Computed values

InGa2Al2N5 (space group R3m) by GGA-PBEsol → volume per atom 11.8 Å³ per atom
CoCuOSe (space group #160) by vdW-DF-C09 → calculated lowest direct bandgap 0.363 eV
Zn3Cd2Mg2Se7 (space group #160) by RPBE → directionally averaged hole effective mass (harmonic mean) 0.374 mₑ, Hill shear modulus 18.60 GPa, Young's modulus (Voigt–Reuss–Hill average) 49.52 GPa, c11 77.99 GPa, c12 35.59 GPa
BaAl2TiO6 (space group P4/mmm) by SevenNet-l3i5 (machine-learned potential) (remark: without LO-TO splitting) → highest Γ-point phonon frequency 1014 cm^-1
CuPt-ordered GaAs0.5Sb0.5 (space group #160), P = 6 GPa by MS2 → near-Fermi-level density of states (DOS, window half-width ≈ 0.2 eV) 0.009 states/eV per atom
zincblende GaN (space group #216), (110) biaxial strain, ε = +3% by HSE06@PBE → calculated band-gap energy 2.45 eV; vs lab value: unstrained GaN (zincblende, F-43m): band gap 3.23 eV (298 K)
Ni3Ga2Sb2 (space group C2/m), -1.5% uniaxial strain along [100] by GGA-PBE → near-Fermi-level density of states (DOS, window half-width ≈ 0.2 eV) 0.471 states/eV per atom, elastic strain energy 1.588 meV atom⁻¹, applied uniaxial stress (σ > 0 for tension) -1.820 GPa
Ir2PtNiSi4 (space group Pm) by GGA-PBE → near-Fermi-level density of states (DOS, window half-width ≈ 0.2 eV) 0.198 states/eV per atom
Nb2HfBa3O9 (space group #123) by SCAN → calculated band-gap energy 0.00 eV
V5HfCN5 (space group #156), (0001) biaxial strain, ε = -1.2% by r²SCAN → ε_⊥ (normal to the (0001) plane) 0.837 %
W4K3O12 (space group #229) by GGA-PBEsol → bulk elastic modulus 228 GPa
CuAgS2 (space group #14) by GGA-PBE → lattice parameter a 5.599 Å, c lattice constant 6.089 Å, theoretical density 4.959 g/cc, average nearest-neighbor distance ⟨d_NN⟩ 2.319 Å, β angle of the conventional unit cell 102.1 deg, shortest S nearest-neighbour distance 2.273 Å